Simulation summary

r2SCAN gives Ba3Ag3Ga (C2/m) a ρλ product along the least favorable axis of 54.9 ×10⁻¹⁶ Ω m².
r2SCAN predicts that PtAu14Sn (Amm2, orthorhombic) has a nearest-neighbour Au–Au distance of 2.85 Å and a Pt–Sn nearest-neighbor distance of 2.87 Å.
r2SCAN gives CaY2Ni4Al2 (C2/m, monoclinic) a bare Drude plasma energy of 3.50 eV, a minimum principal-axis bare plasma energy ħω_p,min of 2.41 eV, a first (lowest) plasmon energy of 13.33 eV, a plasmonic FOM (−Re ε/Im ε) at 633 nm of 0.23, an absorptance averaged over the solar spectrum in the opaque limit of 39 % and a daylight transmittance of a 10 nm film of 31 %.
r2SCAN+rVV10 gives C11H15FN2O5 (C2, monoclinic) an average Bader charge of C of 0.67 e, an average Bader charge of H of 0.12 e, an average Bader charge of O of -1.17 e, an average Bader charge of N of -1.30 e and an average Bader charge of F of -0.68 e.